First-principles data

| Compound | Space group | Theory | Result |
|---|---|---|---|
| Mn2P3O10 | P-1 | r2SCAN+U | valence-band effective DOS at 300 K 2.9e+20 cm⁻³; energy separation to the next valence band of the same spin 0.09 eV; E_VBM − E_VBM(opposite spin) 1.18 eV |
| Na3Ce2YS6 (sodium cerium yttrium sulfide) | C2/m | DFT-r2SCAN | valence-band effective DOS at 300 K 1.3e+21 cm⁻³; energy separation to the next valence band of the same spin 0.00 eV; E_VBM − E_VBM(opposite spin) 2.05 eV |
| RbSn2VF8 (rubidium tin vanadium fluoride) | P-1 | r2SCAN+U+rVV10 | valence-band effective DOS at 300 K 2.2e+20 cm⁻³; energy separation to the next valence band of the same spin 0.02 eV; E_VBM − E_VBM(opposite spin) 0.54 eV |
| K2TlUCl6 (potassium thallium uranium chloride) | C2/m | r2SCAN+U | valence-band effective DOS at 300 K 7.6e+20 cm⁻³; energy separation to the next valence band of the same spin 0.04 eV; E_VBM − E_VBM(opposite spin) 2.59 eV |
| Rb3CuBr5 | Ibam | r2SCAN+rVV10 | valence-band effective DOS at 300 K 1.1e+20 cm⁻³; energy separation to the next valence band of the same spin 0.00 eV; E_VBM − E_VBM(opposite spin) 0.12 eV |
| CoCr2TiO6 (cobalt chromium titanium oxide) | R3 | r2SCAN+U | valence-band effective DOS at 300 K 2.3e+21 cm⁻³; energy separation to the next valence band of the same spin 0.00 eV; E_VBM − E_VBM(opposite spin) 0.54 eV |
| Ba2Pu3O8 (barium plutonium oxide) | C2/m | DFT-r2SCAN | valence-band effective DOS at 300 K 2.6e+20 cm⁻³; energy separation to the next valence band of the same spin 0.03 eV; E_VBM − E_VBM(opposite spin) 2.19 eV |
| Sr2Ir(OH)8 | P21/c | DFT-r2SCAN | valence-band effective DOS at 300 K 1.2e+21 cm⁻³; energy separation to the next valence band of the same spin 0.00 eV; E_VBM − E_VBM(opposite spin) 0.26 eV |
| FeV3(PO4)6 | R3 | r2SCAN+U | valence-band effective DOS at 300 K 5.3e+20 cm⁻³; energy separation to the next valence band of the same spin 0.00 eV; E_VBM − E_VBM(opposite spin) 0.10 eV |
| RbMoCl6 (rubidium molybdenum chloride) | C2/c | r2SCAN+U+rVV10 | valence-band effective DOS at 300 K 7e+19 cm⁻³; energy separation to the next valence band of the same spin 0.17 eV; E_VBM − E_VBM(opposite spin) 0.64 eV |
| Na3WF8 (sodium tungsten fluoride) | C2/c | r2SCAN+U | valence-band effective DOS at 300 K 8.9e+20 cm⁻³; energy separation to the next valence band of the same spin 0.00 eV; E_VBM − E_VBM(opposite spin) 2.48 eV |
| CoTi4(PO4)6 | R-3 | r2SCAN+U | valence-band effective DOS at 300 K 9.1e+19 cm⁻³; energy separation to the next valence band of the same spin 0.11 eV; E_VBM − E_VBM(opposite spin) 0.02 eV |
| Cs3LiCr2Br9 (cesium lithium chromium bromide) | P-3m1 | r2SCAN+U+rVV10 | valence-band effective DOS at 300 K 1e+20 cm⁻³; energy separation to the next valence band of the same spin 0.99 eV; E_VBM − E_VBM(opposite spin) 1.07 eV |
| Ba5AlRh2O11 (barium aluminum rhodium oxide) | Pnma | DFT-r2SCAN | valence-band effective DOS at 300 K 1.6e+20 cm⁻³; energy separation to the next valence band of the same spin 0.00 eV; E_VBM − E_VBM(opposite spin) 0.36 eV |
| Rb2YNpSe4 (rubidium yttrium neptunium selenide) | P2/m | r2SCAN+rVV10 | valence-band effective DOS at 300 K 5.3e+19 cm⁻³; energy separation to the next valence band of the same spin 0.16 eV; E_VBM − E_VBM(opposite spin) 1.64 eV |
| Rb3Cr2NpSe6 (rubidium chromium neptunium selenide) | C2/m | r2SCAN+rVV10 | valence-band effective DOS at 300 K 2.5e+20 cm⁻³; energy separation to the next valence band of the same spin 0.21 eV; E_VBM − E_VBM(opposite spin) 1.10 eV |
| Cs2Pu3O8(TeO3)2 | P-1 | DFT-r2SCAN | valence-band effective DOS at 300 K 4e+20 cm⁻³; energy separation to the next valence band of the same spin 0.30 eV; E_VBM − E_VBM(opposite spin) 0.35 eV |
| YVS3 (yttrium vanadium sulfide) | Pnma | DFT-r2SCAN | valence-band effective DOS at 300 K 3.9e+20 cm⁻³; energy separation to the next valence band of the same spin 0.00 eV; E_VBM − E_VBM(opposite spin) 0.50 eV |
| SrEuVO2Br2 | I4mm | r2SCAN+U | valence-band effective DOS at 300 K 1.2e+21 cm⁻³; energy separation to the next valence band of the same spin 0.00 eV; E_VBM − E_VBM(opposite spin) 0.34 eV |
| Ag3AmF7 (silver americium fluoride) | Cm | DFT-r2SCAN | valence-band effective DOS at 300 K 4.1e+20 cm⁻³; energy separation to the next valence band of the same spin 0.04 eV; E_VBM − E_VBM(opposite spin) 0.10 eV |
| Al2AmCl8 (aluminum americium chloride) | P2/c | r2SCAN+rVV10 | valence-band effective DOS at 300 K 2.5e+21 cm⁻³; energy separation to the next valence band of the same spin 0.00 eV |
| Na5GdMo4O16 (sodium gadolinium molybdenum oxide) | I41/a | DFT-r2SCAN | valence-band effective DOS at 300 K 8.6e+20 cm⁻³; energy separation to the next valence band of the same spin 0.00 eV; E_VBM − E_VBM(opposite spin) 0.02 eV |
| RbK2GdV2O8 | P-3m1 | DFT-r2SCAN | valence-band effective DOS at 300 K 1e+21 cm⁻³; energy separation to the next valence band of the same spin 0.00 eV; E_VBM − E_VBM(opposite spin) 0.00 eV |
| NaV5Se8 (sodium vanadium selenide) | Cm | DFT-r2SCAN | valence-band effective DOS at 300 K 2e+20 cm⁻³; energy separation to the next valence band of the same spin 0.05 eV; E_VBM − E_VBM(opposite spin) 0.41 eV |
| europium calcium oxoborate | Cm | DFT-r2SCAN | valence-band effective DOS at 300 K 3.8e+20 cm⁻³; energy separation to the next valence band of the same spin 0.30 eV; E_VBM − E_VBM(opposite spin) 0.52 eV |
| fergusonite ytterbium orthoniobate | - | DFT-r2SCAN | valence-band effective DOS at 300 K 1.3e+20 cm⁻³; energy separation to the next valence band of the same spin 0.01 eV; E_VBM − E_VBM(opposite spin) 0.27 eV |
| CaNb(BO3)2 | R-3 | DFT-r2SCAN | valence-band effective DOS at 300 K 8.3e+20 cm⁻³ |
| CsKUS3 (cesium potassium uranium sulfide) | C2/c | r2SCAN+rVV10 | valence-band effective DOS at 300 K 4.9e+20 cm⁻³; energy separation to the next valence band of the same spin 0.00 eV; E_VBM − E_VBM(opposite spin) 1.16 eV |
| NaTl2GdF6 (sodium thallium gadolinium fluoride) | I4/m | DFT-r2SCAN | valence-band effective DOS at 300 K 5.3e+20 cm⁻³; energy separation to the next valence band of the same spin 0.00 eV; E_VBM − E_VBM(opposite spin) 0.01 eV |
| Cs2LaUSe4 (cesium lanthanum uranium selenide) | P2/m | r2SCAN+rVV10 | valence-band effective DOS at 300 K 9.7e+19 cm⁻³; energy separation to the next valence band of the same spin 0.01 eV; E_VBM − E_VBM(opposite spin) 2.19 eV |
| C8H16CuN8Pt | P-1 | r2SCAN+rVV10 | valence-band effective DOS at 300 K 8.6e+20 cm⁻³; energy separation to the next valence band of the same spin 0.95 eV; E_VBM − E_VBM(opposite spin) 0.43 eV |
| C18H20N4NiO6 | P-1 | r2SCAN+rVV10 | valence-band effective DOS at 300 K 2.6e+20 cm⁻³; energy separation to the next valence band of the same spin 0.52 eV; E_VBM − E_VBM(opposite spin) 0.25 eV |